Computed values

With r2SCAN+rVV10, we obtain for the reaction Co(iPr-amd)2 → C16H33CoN4* + H* (by C-H scission; Co(iPr-amd)2 = bis(N,N'-diisopropylacetamidinato)cobalt) on bare Ru(0001) (1.57 nm² cell) a Bader partial charge on the reacting Ru atom in the transition-state structure of 0.08 e, a Bader partial charge on the reacting C atom in the transition-state structure of -0.16 e and a Bader partial charge on the reacting H atom in the transition-state structure of -0.04 e.